DFT results

a-InGaZnO4 at a low density of 5.24 g/cm³, H atom (neighbours Zn at 1.74 Å (which has 4 O); nearest O at 2.22 and 2.39 Å) with the most spin in its sphere at interstitial H (charge 0; as H on metal; nearest metals Zn at 1.7 Å, Zn at 2.3 Å, Zn at 2.9 Å, Ga at 3.1 Å and In at 3.4 Å); r2SCAN meta-GGA (remark: a learned potential made the glass; this form is never the stable one in HSE06); isotropic ¹H HFCC: 1047 MHz; principal ¹H hyperfine coupling constant of least magnitude: 1044 MHz; principal hyperfine parameter Aii of ¹H (second largest in magnitude): 1047 MHz; principal ¹H hyperfine coupling constant of greatest magnitude: 1048 MHz
amorphous SiO2 with 4.1 × 10¹⁴ F atoms/cm², butanethiol adsorbed, 1.45 nm² periodic slab model; HSE06-D3(BJ)//r2SCAN+rVV10 (remark: not checked against measurements; one patch of a glass that a learned potential made; the slab has a lower form); molecular E_ads, negative for exothermic adsorption: -0.73 eV